First-principles data

CeNa₂Sc₂Se₆ in C2/m by r2SCAN+rVV10 -> E(VB) − E(VB−1) 0.00 eV
In₂O₉Ra₃U in P3̄m1 by r2SCAN -> E(VB) − E(VB−1) 0.00 eV
Ag₂O₁₂SrV₄ in P4/nbm by r2SCAN -> E(VB) − E(VB−1) 0.00 eV
Sr3ZnON2 in P4/mmm by r2SCAN -> E(VB) − E(VB−1) 0.00 eV
Cl₆ErKRb₂ in P2₁/c by r2SCAN+rVV10 -> E(VB) − E(VB−1) 0.00 eV
RbCuBeSe2 in Cmme by r2SCAN -> E(VB) − E(VB−1) 0.90 eV
BeGeNa₂Se₄ in I4̄ by r2SCAN -> E(VB) − E(VB−1) 0.50 eV
Ag₃AuF₆ in P2₁/c by r2SCAN -> E(VB) − E(VB−1) 0.03 eV
K₅NaO₂Se in P4/mmm by r2SCAN+rVV10 -> E(VB) − E(VB−1) 0.00 eV
KPrS₂ in R3̄m by r2SCAN+rVV10 -> E(VB) − E(VB−1) 0.00 eV
NpO₆SrY in P3̄1c by r2SCAN -> E(VB) − E(VB−1) 0.03 eV
AgCl₄CsTl₂ in Cmcm by r2SCAN+rVV10 -> E(VB) − E(VB−1) 0.12 eV
orthorhombic perovskite magnesium titanium trioxide in Pnma by r2SCAN -> E(VB) − E(VB−1) 0.13 eV
AgLaO₃ in Pbcm by r2SCAN -> E(VB) − E(VB−1) 0.00 eV
As₂SiSr in I4̄2d by r2SCAN+rVV10 -> E(VB) − E(VB−1) 1.38 eV
AgBOF2 in P21/c by r2SCAN -> E(VB) − E(VB−1) 0.00 eV
AgCs₃K₂Sb₂ in R3̄m by r2SCAN+rVV10 -> E(VB) − E(VB−1) 0.00 eV
F₅N₂Sb in Immm by r2SCAN+rVV10 -> E(VB) − E(VB−1) 0.00 eV
dilithium peroxide in Pnma by r2SCAN -> E(VB) − E(VB−1) 0.00 eV
H₈HfK₂Sr in I4̄ by r2SCAN -> E(VB) − E(VB−1) 0.00 eV
C₁₅H₁₅N₃O₅S in P1̄ by r2SCAN+rVV10 -> E(VB) − E(VB−1) 0.21 eV
BiCsKRb in F4̄3m by r2SCAN+rVV10 -> E(VB) − E(VB−1) 0.00 eV
BrClF₂Rb₄ in Imma by r2SCAN+rVV10 -> E(VB) − E(VB−1) 0.10 eV
K5AuO2Te in P4/mmm by r2SCAN+rVV10 -> E(VB) − E(VB−1) 0.00 eV
C₁₆H₁₀N₄O₈Zn₂ in P2₁/c by r2SCAN+rVV10 -> E(VB) − E(VB−1) 0.08 eV
C14H26CdN2O14S2 in P-1 by r2SCAN+rVV10 -> E(VB) − E(VB−1) 0.35 eV
BaPdO3 in R-3m by r2SCAN -> E(VB) − E(VB−1) 0.00 eV
BiIn₂LiO₆ in R3 by r2SCAN -> E(VB) − E(VB−1) 0.00 eV
CeClNbO₄ in C2/m by r2SCAN -> E(VB) − E(VB−1) 0.14 eV
C4H8N2O5 in Pnma by r2SCAN+rVV10 -> E(VB) − E(VB−1) 0.00 eV
CaCeK₂Te₄ in P2/m by r2SCAN+rVV10 -> E(VB) − E(VB−1) 0.01 eV
Ba₄O₃₆Si₁₂Sn₃Ti in P312 by r2SCAN -> E(VB) − E(VB−1) 0.10 eV